- amorphous Ga2O3, Ga atom (neighbours O at 1.82, 1.84, 1.87 and 1.87 Å; nearest metal Ga at 3.09 Å; 4.13 Å from the defect) at an O vacancy holding one H (charge 0; as H on metal; the missing O was bonded to 3 Ga; nearest metals Ga at 1.7 Å, Ga at 2.5 Å, Ga at 2.7 Å, Ga at 3.2 Å and Ga at 3.7 Å): r2SCAN (remark: not checked against measurements; a learned potential made the glass; this method's Ga and In couplings were 30 to 70% too small in two measured radicals; the isotropic part lacks core polarization; this form is never the stable one in HSE06) Ga-69 isotropic HFCC 77.7 MHz, smallest-magnitude principal component of the ⁶⁹Ga HFC tensor 75.1 MHz, intermediate-magnitude principal value of the ⁶⁹Ga hyperfine tensor 75.6 MHz, largest-magnitude principal value of the ⁶⁹Ga hyperfine tensor 82.6 MHz
- amorphous Ga-Zn oxide (Ga:Zn = 2:1), Ga atom (neighbours O at 1.80, 1.88 and 1.99 Å; H at 1.79 Å; nearest metal Zn at 2.70 Å; 1.7 Å from the defect) at an O vacancy holding one H (charge 0; as H on metal; the missing O was bonded to 3 Ga; nearest metals Ga at 1.7 Å, Ga at 2.0 Å, Ga at 2.0 Å, Zn at 3.5 Å and Ga at 3.5 Å): LAK on r2SCAN geometries (remark: not checked against measurements; a learned potential made the glass; the isotropic part lacks core polarization; this form is never the stable one in HSE06) Ga-69 isotropic HFCC 486 MHz, smallest-magnitude principal component of the ⁶⁹Ga HFC tensor 453 MHz, intermediate-magnitude principal value of the ⁶⁹Ga hyperfine tensor 460 MHz, largest-magnitude principal value of the ⁶⁹Ga hyperfine tensor 544 MHz
- In-Ga-O in the amorphous phase (In:Ga at. ratio 1:1), Ga atom (neighbours O at 1.84, 1.85, 1.86 and 1.91 Å; nearest metal In at 2.92 Å; 3.78 Å from the defect) at an O vacancy holding one H (charge 0; as H on metal; the missing O was bonded to 1 In and 2 Ga; nearest metals Ga at 2.0 Å, Ga at 2.3 Å, In at 2.4 Å, In at 2.7 Å and In at 3.5 Å): HSE06 on r2SCAN geometries (remark: not checked against measurements; a learned potential made the glass; this method's Ga and In couplings were 30 to 70% too small in two measured radicals; the isotropic part lacks core polarization; this form is never the stable one in HSE06) Ga-69 isotropic HFCC 72.4 MHz, smallest-magnitude principal component of the ⁶⁹Ga HFC tensor 67.7 MHz, intermediate-magnitude principal value of the ⁶⁹Ga hyperfine tensor 68.0 MHz, largest-magnitude principal value of the ⁶⁹Ga hyperfine tensor 81.4 MHz
- a-InGaZnO (In:Ga:Zn = 2:3:1), Ga atom (neighbours O at 1.86, 1.86 and 1.88 Å; nearest metal Ga at 2.82 Å; 1.63 Å from the defect) with the most spin in its sphere at an O vacancy with one H 2.3 Å away (charge 0; as H on metal; the missing O was bonded to 2 Ga and 1 Zn; the metals nearest to the vacant site are Ga at 1.6 Å, Zn at 2.6 Å, Ga at 2.9 Å, Zn at 3.4 Å and Ga at 3.4 Å): r2SCAN (remark: not checked against measurements; a learned potential made the glass; this method's Ga and In couplings were 30 to 70% too small in two measured radicals; the isotropic part lacks core polarization; this form is never the stable one in HSE06) Ga-69 isotropic HFCC 3389 MHz, smallest-magnitude principal component of the ⁶⁹Ga HFC tensor 3308 MHz, intermediate-magnitude principal value of the ⁶⁹Ga hyperfine tensor 3309 MHz, largest-magnitude principal value of the ⁶⁹Ga hyperfine tensor 3550 MHz
- Ga-Zn-O in the amorphous phase (Ga:Zn at. ratio 5:1), Ga atom (neighbours O at 1.87, 1.89 and 1.92 Å; H at 1.81 Å; nearest metal Ga at 2.62 Å; 1.58 Å from the defect) at an O vacancy holding one H (charge 0; as H on metal; the missing O was bonded to 2 Ga and 1 Zn; nearest metals Ga at 1.6 Å, Ga at 1.9 Å, Zn at 2.3 Å, Ga at 3.0 Å and Ga at 3.3 Å): HSE06 on r2SCAN geometries (remark: not checked against measurements; a learned potential made the glass; this method's Ga and In couplings were 30 to 70% too small in two measured radicals; the isotropic part lacks core polarization; this form is never the stable one in HSE06) Ga-69 isotropic HFCC 576 MHz, smallest-magnitude principal component of the ⁶⁹Ga HFC tensor 533 MHz, intermediate-magnitude principal value of the ⁶⁹Ga hyperfine tensor 542 MHz, largest-magnitude principal value of the ⁶⁹Ga hyperfine tensor 654 MHz